DFT results

Calculations on an O atom (bonded to 2 In and 1 Ga; 3.54 Å from the defect) at an O vacancy holding one H (charge +1; as H on metal; the missing O was bonded to 2 In and 1 Zn; nearest metals In at 2.0 Å, In at 2.2 Å, Zn at 2.6 Å, Ga at 3.4 Å and Ga at 3.6 Å) in a-InGaZnO4 with DFT-r2SCAN (remark: such values missed their lab check; a learned potential made the glass; includes a lasting rearrangement of the glass) yield a NQCC C_Q for ¹⁷O of 5.62 MHz and a quadrupole asymmetry parameter η of 0.71.